Computed values

Within HSE06, interstitial Cl in diamond cubic Si (Fd-3m) (charge 0, spin 1/2, about C2 symmetry, nucleus: Si with 4 Si at 2.34 to 2.36 Å, 5.43 Å from the atom with the most spin, mean of 2 alike) (remark: the cell is far too small for this state; sensitive to the k-mesh; the isotropic part lacks core polarization) is found to have an isotropic part of the ²⁹Si hyperfine tensor of -20.0 MHz and an A_dip(²⁹Si) (A∥ = A_iso + 2A_dip) of -0.81 MHz.
Within DD-PBE0 on HSE06 geometries, a pair made of a B dopant on a C site and a P dopant on a Si site in 4H-carborundum (P63mc) (4H polytype, charge +1, spin 1/2, on the quasi-cubic site of C and the quasi-cubic site of Si, about C1 symmetry, nucleus: Si with 3 C at 1.88 to 1.90 Å and 1 B at 1.95 Å, 1.95 Å from the atom with the most spin) (remark: the isotropic part lacks core polarization) is found to have an isotropic part of the ²⁹Si hyperfine tensor of 17.0 MHz and an A_dip(²⁹Si) (A∥ = A_iso + 2A_dip) of 0.36 MHz.